Computed values

Ba3SnI2 in C2/m / r2SCAN+rVV10 / calculated minimum direct band gap: 0.32 eV / calculated fundamental gap including spin–orbit effects: 0.16 eV
Ca5Sn2As6 in #55 / r2SCAN+rVV10 / calculated minimum direct band gap: 0.29 eV / calculated fundamental gap including spin–orbit effects: 0.25 eV
Pb2Sn3S8 in #12 / r2SCAN+rVV10 / calculated minimum direct band gap: 1.31 eV / calculated fundamental gap including spin–orbit effects: 0.71 eV
half-Heusler HfPtGe / r²SCAN / calculated minimum direct band gap: 1.56 eV / calculated fundamental gap including spin–orbit effects: 1.16 eV
(C4H10N2)(C6H6O2) in #2 / r2SCAN+rVV10 / calculated minimum direct band gap: 3.35 eV
Lu2CuB4O10 in #14 / HSE / calculated minimum direct band gap: 3.97 eV
HfI2Br2 in #13 / HSE / calculated minimum direct band gap: 3.35 eV / calculated fundamental gap including spin–orbit effects: 2.99 eV / calculated smallest same-k valence-to-conduction gap with SOC: 3.16 eV
Cs2TlIrF6 in #225 / r²SCAN / calculated minimum direct band gap: 2.73 eV / calculated fundamental gap including spin–orbit effects: 2.16 eV
C12H12O4 in #4 / HSE / calculated minimum direct band gap: 2.81 eV / calculated fundamental gap including spin–orbit effects: 2.81 eV
RbIn(SeO3)2 in #62 / HSE / calculated minimum direct band gap: 4.83 eV / calculated fundamental gap including spin–orbit effects: 4.83 eV
CaLaMnFeO6 in #7 / HSE / calculated minimum direct band gap: 3.29 eV
Li4Ba2SrP4 in #71 / HSE / calculated minimum direct band gap: 1.22 eV / calculated fundamental gap including spin–orbit effects: 1.09 eV
Co5Cr3O16 in #8 / HSE / calculated minimum direct band gap: 0.79 eV
ZnNiF6 in #148 / GW (G0W0@r2SCAN) / calculated minimum direct band gap: 3.59 eV / Z(VBM): 0.65 / quasiparticle renormalization factor Z at the CBM: 0.66 / calculated fundamental gap including spin–orbit effects: 3.58 eV / calculated smallest same-k valence-to-conduction gap with SOC: 3.59 eV
TlGdZnS3 in #63 / HSE / calculated minimum direct band gap: 3.16 eV / calculated fundamental gap including spin–orbit effects: 3.06 eV
Mg5ZnN4 in #59 / HSE / calculated minimum direct band gap: 2.13 eV / calculated fundamental gap including spin–orbit effects: 2.05 eV
CsCr(SeO4)2 in #147 / HSE / calculated minimum direct band gap: 4.84 eV
Ba2Ti6O11N2 in #8 / r²SCAN / calculated minimum direct band gap: 2.25 eV
Pu2TiF8 in #12 / HSE / calculated minimum direct band gap: 0.46 eV
KAgZnCl4 in #11 / HSE / calculated minimum direct band gap: 4.73 eV / calculated fundamental gap including spin–orbit effects: 4.66 eV
Ba2PaPuO6 in #14 / HSE / calculated minimum direct band gap: 2.82 eV
AgMn6(P3O10)(P2O7)2 in #11 / HSE / calculated minimum direct band gap: 4.04 eV
AlSiSe3 in P-31m / HSE / calculated minimum direct band gap: 2.98 eV / calculated fundamental gap including spin–orbit effects: 2.51 eV
TbMoO4Br in P-1 / HSE (remark: 4f levels left out) / calculated minimum direct band gap: 3.14 eV